Computed values

formula & space group & method & result \\
\hline
AgCa$_{2}$O$_{3}$ & C2/m, no. 12 & r2SCAN shifted to the HSE06 gap & long-wavelength refractive index 3.33; optical constant n at 589 nm 1.75 \\
Cr$_{2}$CeRbO$_{8}$ & C2/m, no. 12 & r2SCAN+U shifted to the HSE06 gap & long-wavelength refractive index 1.94; high-frequency dielectric constant ε$_{∞}$ 3.76; optical constant n at 589 nm 2.00; static electronic birefringence 0.212; refractive-index anisotropy at 589 nm 0.393; direct absorption edge (α = 1 μm⁻¹) 1.80 eV \\
K4LaNp3S8 & R-3m & r2SCAN+rVV10 shifted to the HSE06 gap & long-wavelength refractive index 2.31; optical constant n at 589 nm 2.73; static electronic birefringence 0.346; refractive-index anisotropy at 589 nm 0.814; direct absorption edge (α = 1 μm⁻¹) 1.80 eV \\
EuCoF6 & P-1 & r2SCAN+U shifted to the HSE06 gap & long-wavelength refractive index 1.51; high-frequency dielectric constant ε$_{∞}$ 2.29; optical constant n at 589 nm 1.53; static electronic birefringence 0.034; refractive-index anisotropy at 589 nm 0.037; V$_{d}$ 45 \\
CoTl$_{2}$Br$_{2}$F$_{2}$ & C2/m, no. 12 & r2SCAN+U+rVV10 shifted to the HSE06 gap & long-wavelength refractive index 2.03; high-frequency dielectric constant ε$_{∞}$ 4.11; optical constant n at 589 nm 2.09; static electronic birefringence 0.050; refractive-index anisotropy at 589 nm 0.058; V$_{d}$ 23 \\
DyCe$_{3}$K$_{4}$S$_{8}$ & R-3m, no. 166 & r2SCAN+rVV10 shifted to the HSE06 gap & long-wavelength refractive index 2.01; high-frequency dielectric constant ε$_{∞}$ 4.05; optical constant n at 589 nm 2.07; static electronic birefringence 0.104; refractive-index anisotropy at 589 nm 0.124; V$_{d}$ 21 \\
CsPtS2 & Cmcm & r2SCAN+rVV10 shifted to the HSE06 gap & long-wavelength refractive index 3.40; optical constant n at 589 nm 1.41 \\
Np$_{2}$CeLi$_{3}$S$_{6}$ & C2/m, no. 12 & r2SCAN shifted to the HSE06 gap & long-wavelength refractive index 2.49; high-frequency dielectric constant ε$_{∞}$ 6.25; optical constant n at 589 nm 2.96; static electronic birefringence 0.378; refractive-index anisotropy at 589 nm 0.913; direct absorption edge (α = 1 μm⁻¹) 2.13 eV \\
PbO-type FeSe & - & r2SCAN+rVV10 shifted to the HSE06 gap & long-wavelength refractive index 2.85; high-frequency dielectric constant ε$_{∞}$ 8.25; optical constant n at 589 nm 3.39; static electronic birefringence 0.742; refractive-index anisotropy at 589 nm 1.481; direct absorption edge (α = 1 μm⁻¹) 2.08 eV \\
cobalt aluminum fluoride CoAlF5 & Immm, no. 71 & r2SCAN+U shifted to the HSE06 gap & long-wavelength refractive index 1.43; high-frequency dielectric constant ε$_{∞}$ 2.05; optical constant n at 589 nm 1.44; static electronic birefringence 0.014; refractive-index anisotropy at 589 nm 0.015; V$_{d}$ 95 \\
V$_{2}$RuBaO$_{8}$ & C2/m, no. 12 & r2SCAN shifted to the HSE06 gap & long-wavelength refractive index 2.35; high-frequency dielectric constant ε$_{∞}$ 5.58; optical constant n at 589 nm 2.15; static electronic birefringence 0.540; refractive-index anisotropy at 589 nm 0.499; direct absorption edge (α = 1 μm⁻¹) 1.69 eV \\
Sr5TaN4F2 & Amm2 & r2SCAN shifted to the HSE06 gap & long-wavelength refractive index 2.36; high-frequency dielectric constant ε$_{∞}$ 5.57; optical constant n at 589 nm 1.98; static electronic birefringence 0.184; refractive-index anisotropy at 589 nm 0.669; direct absorption edge (α = 1 μm⁻¹) 1.35 eV \\
AgHF$_{5}$ & P-1, no. 2 & r2SCAN+rVV10 shifted to the HSE06 gap & long-wavelength refractive index 3.04; optical constant n at 589 nm 2.10 \\
ZnTiMo(PO4)3 & R3c & r2SCAN+U shifted to the HSE06 gap & long-wavelength refractive index 1.92; optical constant n at 589 nm 1.50 \\